Relaxed structures from a DFT study of atomic O adsorbed on Ru(0001) precovered with 11.8 F per nm²

They can include metastable forms and reference structures, such as a clean host or a free molecule. Learned potentials proposed many of the starting structures, and made any amorphous part.

A slab (F12ORu64), relaxed in rev-vdW-DF2 with the first 32 atoms held:
77
Lattice="10.8425 0 0 -5.4212 9.3898 0 0 0 22.5" pbc="T T F"
Ru 0 1.565 6
Ru 2.711 1.565 6
Ru 5.421 1.565 6
Ru 8.132 1.565 6
Ru -1.355 3.912 6
Ru 1.355 3.912 6
Ru 4.066 3.912 6
Ru 6.777 3.912 6
Ru -2.711 6.26 6
Ru 0 6.26 6
Ru 2.711 6.26 6
Ru 5.421 6.26 6
Ru -4.066 8.607 6
Ru -1.355 8.607 6
Ru 1.355 8.607 6
Ru 4.066 8.607 6
Ru 1.355 0.783 8.138
Ru 4.066 0.783 8.138
Ru 6.777 0.783 8.138
Ru 9.487 0.783 8.138
Ru 0 3.13 8.138
Ru 2.711 3.13 8.138
Ru 5.421 3.13 8.138
Ru 8.132 3.13 8.138
Ru -1.355 5.477 8.138
Ru 1.355 5.477 8.138
Ru 4.066 5.477 8.138
Ru 6.777 5.477 8.138
Ru -2.711 7.825 8.138
Ru 0 7.825 8.138
Ru 2.711 7.825 8.138
Ru 5.421 7.825 8.138
Ru -0.005 1.561 10.281
Ru 2.714 1.572 10.279
Ru 5.42 1.573 10.278
Ru 8.137 1.561 10.275
Ru -1.352 3.912 10.287
Ru 1.35 3.918 10.292
Ru 4.068 3.911 10.261
Ru 6.783 3.918 10.289
Ru -2.713 6.257 10.295
Ru 0.005 6.256 10.294
Ru 2.715 6.26 10.277
Ru 5.417 6.259 10.276
Ru -4.072 8.617 10.287
Ru -1.354 8.616 10.281
Ru 1.363 8.616 10.287
Ru 4.066 8.621 10.277
Ru 4.067 0.797 12.32
Ru 6.737 0.799 12.348
Ru 2.725 3.138 12.331
Ru 5.41 3.141 12.329
Ru 8.13 3.102 12.346
Ru 4.064 5.443 12.326
Ru -1.353 5.47 12.32
Ru 0.002 7.847 12.313
Ru -2.715 7.856 12.315
Ru 1.406 0.796 12.355
Ru 9.483 0.861 12.353
Ru 0.01 3.111 12.352
Ru 1.37 5.52 12.37
Ru 6.756 5.524 12.373
Ru 2.631 7.756 12.358
Ru 5.503 7.754 12.362
O 4.069 8.604 13.42
F 5.491 0.123 13.942
F 0.186 1.655 13.948
F 0.159 4.551 13.92
F 7.983 4.555 13.908
F -1.353 7.037 13.897
F 2.617 0.088 13.952
F 7.968 1.653 13.953
F 1.674 6.935 14.02
F 6.445 6.921 14.026
F 2.647 3.075 14.217
F 5.494 3.086 14.214
F 4.063 5.528 14.211

A slab (F12ORu64), relaxed in rev-vdW-DF2 with the first 32 atoms held:
77
Lattice="10.8425 0 0 -5.4212 9.3898 0 0 0 22.5" pbc="T T F"
Ru 0 1.565 6
Ru 2.711 1.565 6
Ru 5.421 1.565 6
Ru 8.132 1.565 6
Ru -1.355 3.912 6
Ru 1.355 3.912 6
Ru 4.066 3.912 6
Ru 6.777 3.912 6
Ru -2.711 6.26 6
Ru 0 6.26 6
Ru 2.711 6.26 6
Ru 5.421 6.26 6
Ru -4.066 8.607 6
Ru -1.355 8.607 6
Ru 1.355 8.607 6
Ru 4.066 8.607 6
Ru 1.355 0.783 8.138
Ru 4.066 0.783 8.138
Ru 6.777 0.783 8.138
Ru 9.487 0.783 8.138
Ru 0 3.13 8.138
Ru 2.711 3.13 8.138
Ru 5.421 3.13 8.138
Ru 8.132 3.13 8.138
Ru -1.355 5.477 8.138
Ru 1.355 5.477 8.138
Ru 4.066 5.477 8.138
Ru 6.777 5.477 8.138
Ru -2.711 7.825 8.138
Ru 0 7.825 8.138
Ru 2.711 7.825 8.138
Ru 5.421 7.825 8.138
Ru -0.015 1.567 10.268
Ru 2.708 1.578 10.252
Ru 5.418 1.58 10.279
Ru 8.115 1.563 10.288
Ru -1.364 3.912 10.297
Ru 1.336 3.913 10.299
Ru 4.049 3.908 10.25
Ru 6.767 3.92 10.29
Ru -2.714 6.271 10.299
Ru 0.002 6.253 10.302
Ru 2.694 6.268 10.268
Ru 5.409 6.276 10.263
Ru -4.071 8.614 10.267
Ru -1.345 8.604 10.282
Ru 1.361 8.61 10.296
Ru 4.047 8.616 10.276
Ru 1.34 0.823 12.304
Ru 4.003 0.758 12.297
Ru 2.737 3.108 12.316
Ru 5.386 3.146 12.329
Ru 8.108 3.115 12.324
Ru 4.108 5.412 12.281
Ru 6.741 5.518 12.315
Ru 5.498 7.791 12.349
Ru 6.699 0.79 12.373
Ru 9.474 0.89 12.353
Ru -0.041 3.112 12.374
Ru -1.375 5.536 12.364
Ru 1.416 5.492 12.412
Ru 2.666 7.731 12.37
Ru 0.002 7.827 12.376
Ru -2.749 7.9 12.359
O 4.071 8.627 13.427
F 6.619 2.312 13.932
F 8.114 4.711 13.888
F 9.553 2.205 13.991
F 0.534 4.334 13.953
F 5.054 4.801 13.993
F -0.821 6.72 13.991
F -4.138 7.247 13.99
F 0.829 9.008 13.997
F -1.906 9.202 14.013
F 2.144 6.584 14.058
F 1.119 0.845 14.185
F 2.897 3.065 14.205

A slab (F12ORu64), relaxed in rev-vdW-DF2 with the first 32 atoms held:
77
Lattice="10.8425 0 0 -5.4212 9.3898 0 0 0 22.5" pbc="T T F"
Ru 0 1.565 6
Ru 2.711 1.565 6
Ru 5.421 1.565 6
Ru 8.132 1.565 6
Ru -1.355 3.912 6
Ru 1.355 3.912 6
Ru 4.066 3.912 6
Ru 6.777 3.912 6
Ru -2.711 6.26 6
Ru 0 6.26 6
Ru 2.711 6.26 6
Ru 5.421 6.26 6
Ru -4.066 8.607 6
Ru -1.355 8.607 6
Ru 1.355 8.607 6
Ru 4.066 8.607 6
Ru 1.355 0.783 8.138
Ru 4.066 0.783 8.138
Ru 6.777 0.783 8.138
Ru 9.487 0.783 8.138
Ru 0 3.13 8.138
Ru 2.711 3.13 8.138
Ru 5.421 3.13 8.138
Ru 8.132 3.13 8.138
Ru -1.355 5.477 8.138
Ru 1.355 5.477 8.138
Ru 4.066 5.477 8.138
Ru 6.777 5.477 8.138
Ru -2.711 7.825 8.138
Ru 0 7.825 8.138
Ru 2.711 7.825 8.138
Ru 5.421 7.825 8.138
Ru -0.003 1.545 10.268
Ru 2.708 1.542 10.295
Ru 8.137 1.546 10.277
Ru 5.426 1.553 10.267
Ru -1.359 3.903 10.266
Ru 1.364 3.909 10.264
Ru 4.052 3.906 10.26
Ru 6.785 3.901 10.263
Ru 2.711 6.248 10.276
Ru 5.424 6.247 10.29
Ru -2.709 6.254 10.274
Ru -0.003 6.267 10.31
Ru -4.065 8.599 10.281
Ru -1.351 8.607 10.297
Ru 1.36 8.602 10.293
Ru 4.06 8.597 10.282
Ru 0.014 3.102 12.302
Ru 2.709 3.158 12.316
Ru 5.401 3.19 12.297
Ru 8.129 3.211 12.344
Ru 6.812 5.447 12.313
Ru 4.045 5.459 12.307
Ru 5.416 7.805 12.291
Ru 1.288 0.75 12.352
Ru 9.577 0.719 12.369
Ru 4.154 0.81 12.371
Ru 6.693 0.786 12.372
Ru -1.346 5.409 12.35
Ru 1.34 5.421 12.357
Ru -2.691 7.78 12.378
Ru 0.02 7.841 12.364
Ru 2.678 7.765 12.385
O 8.16 1.564 13.438
F 2.688 1.511 13.834
F 2.669 4.588 13.933
F -4.042 7.021 13.911
F 4.035 7.011 13.915
F -0.008 0.243 14.007
F 5.438 0.699 14.039
F 8.129 4.551 13.98
F -0.026 5.587 13.965
F 1.471 7.829 14.023
F -1.471 7.872 14
F 0.04 2.971 14.192
F 5.379 3.42 14.193
